{"compound": "Cd2HgZnTe4", "space_group": "P-4m2", "method": "r2SCAN meta-GGA", "remark": "without LO-TO splitting", "highest zone-center phonon [cm-1]": 172}
{"compound": "InAg2BS4", "space_group": "I-4, tetragonal", "method": "DD-r2SCANH", "computed band gap [eV]": 2.4}
{"compound": "Hf2VS2Se4", "space_group": "P3m1", "system": "on the lattice of Hf2ZrS2Se4", "method": "PBEsol+DMFT", "largest lasting moment of a d shell in the paramagnet [μB]": 1.267, "largest instantaneous moment of a d shell [μB]": 2.046, "mass enhancement of the quasiparticles": 2.251}
{"compound": "Sc3GeSe2", "space_group": "Immm, orthorhombic", "method": "PET-OMAD-S (machine-learned potential)", "remark": "without LO-TO splitting", "highest zone-center phonon [cm-1]": 265}
{"compound": "Ta2MnO6", "space_group": "C2/m, monoclinic", "system": "on the lattice of MnV2O6", "method": "r2SCAN50", "computed band gap [eV]": 6.7}
{"compound": "Al2In5P4As3", "space_group": "R3m, rhombohedral", "system": "+1.6% biaxial strain in the (0001) plane", "method": "r2SCAN+D4", "volume [Å³/atom]": 26}
{"compound": "Zn2CdMgS4", "space_group": "P-42m, tetragonal", "method": "PET-OMAD-S (machine-learned potential)", "volume [Å³/atom]": 21}
{"compound": "AlGa2In2As5", "space_group": "I-4m2, tetragonal", "method": "rev-vdW-DF2", "formation energy [eV/atom]": -0.3}
{"compound": "zircon-type LuPO4", "space_group": "I41/amd", "system": "-3% uniaxial strain along [001]", "method": "HSE06 hybrid DFT", "computed smallest direct gap [eV]": 8.220, "experimental value": "unstrained LuPO4 (I41/amd): band gap 8.3 eV"}
{"compound": "TlKO2", "space_group": "P63/mmc, hexagonal", "system": "on the lattice of KInO2", "method": "HSE06 hybrid DFT", "computed band gap [eV]": 2.5}
{"compound": "Al4GaN5", "space_group": "I-4, tetragonal", "method": "r2SCAN meta-GGA", "computed band gap [eV]": 4.0}
{"compound": "Al5PAs3Sb", "space_group": "Imm2, orthorhombic", "method": "HSEsol", "computed smallest direct gap [eV]": 1.737}
{"compound": "NO2", "space_group": "P-1, triclinic", "system": "at 4 GPa", "method": "HSE06+D3", "computed band gap [eV]": 3.9}
{"compound": "InAl3S6", "space_group": "R3, rhombohedral", "method": "HSE06 hybrid DFT", "formation energy [eV/atom]": -1.0}
{"compound": "K2CsBr3", "space_group": "I4/mmm, tetragonal", "method": "rSCAN", "remark": "doubtful: it includes the strain energy of another functional's geometry", "energy relative to the P-3m1 structure [meV/atom]": 21.27}
{"compound": "VLiF6", "space_group": "C2/m, monoclinic", "system": "-2.4% uniaxial strain along [001]", "method": "r2SCAN+D3(BJ)", "volume [Å³/atom]": 12}